Crystal  System  Theory  Remark  log10 of the reverse rate constant in s⁻¹ at 300 °C, per site at unit coverages
the reaction SiI2CH3* → CH3* + SiI2* on Si-terminated C49-TiSi2(021) (axes a < c < b)  -  harmonic transition-state theory on optB88-vdW//rev-vdW-DF2  the same calculation in rev-vdW-DF2 missed its lab check on barriers; an adsorbate has partly split; further bonds break past the saddle  -3.6
the reaction MoO2(acac)2* → MoO2(CH3C(O)CC(CH3)O)(acac)* + H* on Mo(110)  acac: acetylacetonate  harmonic transition-state theory on RPBE//rev-vdW-DF2  close to its periodic image, so may depend on the cell's size  7.9
MoSi2(10-11) surface reaction MoF3* → MoF2* + F* (hexagonal crystal structure, Si-terminated slab)  -  harmonic transition-state theory on optB88-vdW//rev-vdW-DF2  the same calculation in rev-vdW-DF2 missed its lab check on barriers; the saddle has no imaginary mode on a rigid slab; the barrier may be too low, as DFT didn't follow the whole path; the barrier may be far too high, as the path may not begin at the reactant's lowest pose; the path may not begin at the reactant's pose  2.7
the reaction BH2N(C(CH3)(NCH3))(CH3)* → BHN(C(CH3)(NCH3))(CH3)* + H* on Ru(10-15)  -  harmonic transition-state theory on rev-vdW-DF2  this method missed its lab check on barriers; a bond is so stretched that an adsorbate may be little more than its pieces  8.1
reaction CuCl* → Cu* + Cl* on Al-terminated θ-CuAl2(001) precovered with 15.7 Al per nm²  simulation cell of 1.46 nm² in the surface plane  harmonic transition-state theory on RPBE//rev-vdW-DF2  the surface itself rearranges; an adsorbed state may be short-lived  6.8